First-principles data

## HN(CH<sub>3</sub>)<sub>2</sub>/IrSi(011), Si-terminated, axes b < a < c
optB88-vdW//rev-vdW-DF2 results
remark: the same calculation in rev-vdW-DF2 missed its lab check on binding energies
free energy of adsorption with harmonic vibrational contributions at 200 °C and 10 Pa: -0.37 eV
free energy of adsorption with harmonic vibrational contributions at 300 °C and 10 Pa: -0.12 eV
free energy of adsorption with harmonic vibrational contributions at 400 °C and 10 Pa: 0.14 eV

## SiI<sub>3</sub>OCH(CH<sub>2</sub>N(CH<sub>3</sub>)<sub>2</sub>)(CH<sub>3</sub>)/Si-terminated NiSi<sub>2</sub>(111)
r2SCAN+rVV10//rev-vdW-DF2 results
remark: the same calculation in rev-vdW-DF2 missed its lab check on binding energies
free energy of adsorption with harmonic vibrational contributions at 200 °C and 10 Pa: 0.15 eV
free energy of adsorption with harmonic vibrational contributions at 300 °C and 10 Pa: 0.47 eV
free energy of adsorption with harmonic vibrational contributions at 400 °C and 10 Pa: 0.79 eV

## CH3NCH2 adsorbed on Si-terminated CoSi2(111)
rev-vdW-DF2 results
remark: this method missed its lab check on binding energies
free energy of adsorption with harmonic vibrational contributions at 200 °C and 10 Pa: -0.09 eV
free energy of adsorption with harmonic vibrational contributions at 300 °C and 10 Pa: 0.19 eV
free energy of adsorption with harmonic vibrational contributions at 400 °C and 10 Pa: 0.47 eV

## NO adsorbed on Si-terminated t-MoSi<sub>2</sub>(112)
r2SCAN+rVV10//rev-vdW-DF2 results
remark: the same calculation in rev-vdW-DF2 missed its lab check on binding energies; the surface itself rearranges
free energy of adsorption with harmonic vibrational contributions at 200 °C and 10 Pa: -1.27 eV
free energy of adsorption with harmonic vibrational contributions at 300 °C and 10 Pa: -1.01 eV
free energy of adsorption with harmonic vibrational contributions at 400 °C and 10 Pa: -0.75 eV

## atomic iodine adsorbed on the Si-terminated (210) surface of HfSi (b < c < a setting)
optB88-vdW//rev-vdW-DF2 results
remark: the same calculation in rev-vdW-DF2 missed its lab check on binding energies
free energy of adsorption with harmonic vibrational contributions at 200 °C and 10 Pa: -1.99 eV
free energy of adsorption with harmonic vibrational contributions at 300 °C and 10 Pa: -1.79 eV
free energy of adsorption with harmonic vibrational contributions at 400 °C and 10 Pa: -1.59 eV

## CH2CHCHCH2 adsorbed on Al-terminated θ-CuAl2(001)
r2SCAN+rVV10//rev-vdW-DF2 results
remark: the same calculation in rev-vdW-DF2 missed its lab check on binding energies
free energy of adsorption with harmonic vibrational contributions at 200 °C and 10 Pa: -0.56 eV
free energy of adsorption with harmonic vibrational contributions at 300 °C and 10 Pa: -0.26 eV
free energy of adsorption with harmonic vibrational contributions at 400 °C and 10 Pa: 0.03 eV

## Mo(321) with adsorbed H<sub>2</sub>
optB88-vdW//rev-vdW-DF2 results
remark: the same calculation in rev-vdW-DF2 missed its lab check on binding energies
free energy of adsorption with harmonic vibrational contributions at 200 °C and 10 Pa: 0.55 eV
free energy of adsorption with harmonic vibrational contributions at 300 °C and 10 Pa: 0.75 eV
free energy of adsorption with harmonic vibrational contributions at 400 °C and 10 Pa: 0.95 eV

## Ni(111) with adsorbed CH<sub>3</sub>NCH<sub>2</sub>
optB88-vdW//rev-vdW-DF2 results
remark: the same calculation in rev-vdW-DF2 missed its lab check on binding energies
free energy of adsorption with harmonic vibrational contributions at 200 °C and 10 Pa: 0.01 eV
free energy of adsorption with harmonic vibrational contributions at 300 °C and 10 Pa: 0.28 eV
free energy of adsorption with harmonic vibrational contributions at 400 °C and 10 Pa: 0.54 eV

## BH<sub>2</sub>OC(CF<sub>3</sub>)(CHC(CF<sub>3</sub>)(O)) on Ir(211)
r2SCAN+rVV10//rev-vdW-DF2 results
remark: the same calculation in rev-vdW-DF2 missed its lab check on binding energies; a bond is so stretched that an adsorbate may be little more than its pieces; some starts fell apart, so it may be short-lived
free energy of adsorption with harmonic vibrational contributions at 200 °C and 10 Pa: -2.06 eV
free energy of adsorption with harmonic vibrational contributions at 300 °C and 10 Pa: -1.78 eV
free energy of adsorption with harmonic vibrational contributions at 400 °C and 10 Pa: -1.49 eV

## SiF<sub>4</sub> adsorbate on Mo<sub>3</sub>Si(110), Si-terminated
optB88-vdW//rev-vdW-DF2 results
remark: the same calculation in rev-vdW-DF2 missed its lab check on binding energies
free energy of adsorption with harmonic vibrational contributions at 200 °C and 10 Pa: 0.78 eV
free energy of adsorption with harmonic vibrational contributions at 300 °C and 10 Pa: 0.99 eV
free energy of adsorption with harmonic vibrational contributions at 400 °C and 10 Pa: 1.20 eV

## Ru(0001) with adsorbed SiHCl<sub>3</sub>
rev-vdW-DF2 results
remark: this method missed its lab check on binding energies; some starts fell apart, so it may be short-lived
free energy of adsorption with harmonic vibrational contributions at 200 °C and 10 Pa: 0.65 eV
free energy of adsorption with harmonic vibrational contributions at 300 °C and 10 Pa: 0.89 eV
free energy of adsorption with harmonic vibrational contributions at 400 °C and 10 Pa: 1.13 eV

## Rh(111) with adsorbed CH<sub>3</sub>NC(CH<sub>3</sub>)NCH<sub>2</sub>
rev-vdW-DF2 results
remark: this method missed its lab check on binding energies
free energy of adsorption with harmonic vibrational contributions at 200 °C and 10 Pa: -1.56 eV
free energy of adsorption with harmonic vibrational contributions at 300 °C and 10 Pa: -1.27 eV
free energy of adsorption with harmonic vibrational contributions at 400 °C and 10 Pa: -0.97 eV

## AlH<sub>3</sub>(ads) on CoAl(110) with Al/Co termination
r2SCAN+rVV10//rev-vdW-DF2 results
remark: the same calculation in rev-vdW-DF2 missed its lab check on binding energies; the slab's lower magnetic state isn't used
free energy of adsorption with harmonic vibrational contributions at 200 °C and 10 Pa: -3.00 eV
free energy of adsorption with harmonic vibrational contributions at 300 °C and 10 Pa: -2.77 eV
free energy of adsorption with harmonic vibrational contributions at 400 °C and 10 Pa: -2.54 eV

## CH<sub>3</sub>CCC(CH<sub>3</sub>)O(ads) on NiAl(110) with Al/Ni termination
RPBE//rev-vdW-DF2 results
remark: the same calculation in rev-vdW-DF2 missed its lab check on binding energies
free energy of adsorption with harmonic vibrational contributions at 200 °C and 10 Pa: 0.28 eV
free energy of adsorption with harmonic vibrational contributions at 300 °C and 10 Pa: 0.59 eV
free energy of adsorption with harmonic vibrational contributions at 400 °C and 10 Pa: 0.91 eV

## CH3CH(CH3)CH3 adsorbed on Al-terminated RuAl(100)
optB88-vdW//rev-vdW-DF2 results
remark: the same calculation in rev-vdW-DF2 missed its lab check on binding energies
free energy of adsorption with harmonic vibrational contributions at 200 °C and 10 Pa: 0.63 eV
free energy of adsorption with harmonic vibrational contributions at 300 °C and 10 Pa: 0.84 eV
free energy of adsorption with harmonic vibrational contributions at 400 °C and 10 Pa: 1.05 eV

## CO adsorbate on NbSi<sub>2</sub>(10-12), Si-terminated
RPBE//rev-vdW-DF2 results
remark: the same calculation in rev-vdW-DF2 missed its lab check on binding energies
free energy of adsorption with harmonic vibrational contributions at 200 °C and 10 Pa: 0.12 eV
free energy of adsorption with harmonic vibrational contributions at 300 °C and 10 Pa: 0.34 eV
free energy of adsorption with harmonic vibrational contributions at 400 °C and 10 Pa: 0.57 eV

## HN(CH3)2 adsorbed on Al/Rh-terminated RhAl(110)
rev-vdW-DF2 results
remark: this method missed its lab check on binding energies
free energy of adsorption with harmonic vibrational contributions at 200 °C and 10 Pa: 0.18 eV
free energy of adsorption with harmonic vibrational contributions at 300 °C and 10 Pa: 0.43 eV
free energy of adsorption with harmonic vibrational contributions at 400 °C and 10 Pa: 0.67 eV

## Al(N(CH<sub>3</sub>)<sub>2</sub>)3 surface species on the Al-terminated (110) facet of Al<sub>3</sub>Ta
r2SCAN+rVV10//rev-vdW-DF2 results
remark: the same calculation in rev-vdW-DF2 missed its lab check on binding energies
free energy of adsorption with harmonic vibrational contributions at 200 °C and 10 Pa: -1.59 eV
free energy of adsorption with harmonic vibrational contributions at 300 °C and 10 Pa: -1.27 eV
free energy of adsorption with harmonic vibrational contributions at 400 °C and 10 Pa: -0.95 eV

## SiH3Cl adsorbed on Si-terminated TaSi2(10-12)
rev-vdW-DF2 results
remark: this method missed its lab check on binding energies
free energy of adsorption with harmonic vibrational contributions at 200 °C and 10 Pa: 0.26 eV
free energy of adsorption with harmonic vibrational contributions at 300 °C and 10 Pa: 0.51 eV
free energy of adsorption with harmonic vibrational contributions at 400 °C and 10 Pa: 0.77 eV

## SiHCl<sub>3</sub>(ads) on CoSi(100) with Co/Si termination
optB88-vdW//rev-vdW-DF2 results
remark: the same calculation in rev-vdW-DF2 missed its lab check on binding energies; a pose with a barely broken bond is lower; some starts fell apart, so it may be short-lived
free energy of adsorption with harmonic vibrational contributions at 200 °C and 10 Pa: 0.07 eV
free energy of adsorption with harmonic vibrational contributions at 300 °C and 10 Pa: 0.32 eV
free energy of adsorption with harmonic vibrational contributions at 400 °C and 10 Pa: 0.57 eV

## W(110) with adsorbed WO<sub>2</sub>Cl<sub>2</sub>
RPBE//rev-vdW-DF2 results
remark: the same calculation in rev-vdW-DF2 missed its lab check on binding energies; a pose with a barely broken bond is lower; some starts fell apart, so it may be short-lived
free energy of adsorption with harmonic vibrational contributions at 200 °C and 10 Pa: -0.90 eV
free energy of adsorption with harmonic vibrational contributions at 300 °C and 10 Pa: -0.62 eV
free energy of adsorption with harmonic vibrational contributions at 400 °C and 10 Pa: -0.34 eV

## N2 adsorbed on Pt(111)
rev-vdW-DF2 results
remark: this method missed its lab check on binding energies
free energy of adsorption with harmonic vibrational contributions at 200 °C and 10 Pa: 0.77 eV
free energy of adsorption with harmonic vibrational contributions at 300 °C and 10 Pa: 0.99 eV
free energy of adsorption with harmonic vibrational contributions at 400 °C and 10 Pa: 1.20 eV

## Al(N(CH3)2)Br2 adsorbed on Al-terminated γ-TiAl(110)
RPBE//rev-vdW-DF2 results
remark: the same calculation in rev-vdW-DF2 missed its lab check on binding energies
free energy of adsorption with harmonic vibrational contributions at 200 °C and 10 Pa: 0.11 eV
free energy of adsorption with harmonic vibrational contributions at 300 °C and 10 Pa: 0.40 eV
free energy of adsorption with harmonic vibrational contributions at 400 °C and 10 Pa: 0.69 eV

## O<sub>2</sub>(ads) on NiSi(111) with Ni/Si termination
rev-vdW-DF2 results
remark: this method missed its lab check on binding energies
free energy of adsorption with harmonic vibrational contributions at 200 °C and 10 Pa: -1.95 eV
free energy of adsorption with harmonic vibrational contributions at 300 °C and 10 Pa: -1.70 eV
free energy of adsorption with harmonic vibrational contributions at 400 °C and 10 Pa: -1.46 eV

## SiCl3N(C(CH3)(NCH3))(CH3) adsorbed on Si-terminated MnP-type RhSi(011) (axes b < a < c)
r2SCAN+rVV10//rev-vdW-DF2 results
remark: the same calculation in rev-vdW-DF2 missed its lab check on binding energies; a lower, chelated state may have been missed
free energy of adsorption with harmonic vibrational contributions at 200 °C and 10 Pa: 0.02 eV
free energy of adsorption with harmonic vibrational contributions at 300 °C and 10 Pa: 0.33 eV
free energy of adsorption with harmonic vibrational contributions at 400 °C and 10 Pa: 0.64 eV

## AlCl3 adsorbed on Al/Sc-terminated Al3Sc(111)
RPBE//rev-vdW-DF2 results
remark: the same calculation in rev-vdW-DF2 missed its lab check on binding energies
free energy of adsorption with harmonic vibrational contributions at 200 °C and 10 Pa: 0.29 eV
free energy of adsorption with harmonic vibrational contributions at 300 °C and 10 Pa: 0.53 eV
free energy of adsorption with harmonic vibrational contributions at 400 °C and 10 Pa: 0.76 eV

## SiH<sub>3</sub>N(CH<sub>3</sub>)<sub>2</sub> adsorbed on C54-TiSi<sub>2</sub>(111) with Si termination
r2SCAN+rVV10//rev-vdW-DF2 results
remark: the same calculation in rev-vdW-DF2 missed its lab check on binding energies; some starts fell apart, so it may be short-lived
free energy of adsorption with harmonic vibrational contributions at 200 °C and 10 Pa: 0.27 eV
free energy of adsorption with harmonic vibrational contributions at 300 °C and 10 Pa: 0.55 eV
free energy of adsorption with harmonic vibrational contributions at 400 °C and 10 Pa: 0.83 eV

## AlCl₂I on Al/Ir-terminated IrAl(110)
rev-vdW-DF2 results
remark: this method missed its lab check on binding energies
free energy of adsorption with harmonic vibrational contributions at 200 °C and 10 Pa: -1.38 eV
free energy of adsorption with harmonic vibrational contributions at 300 °C and 10 Pa: -1.12 eV
free energy of adsorption with harmonic vibrational contributions at 400 °C and 10 Pa: -0.86 eV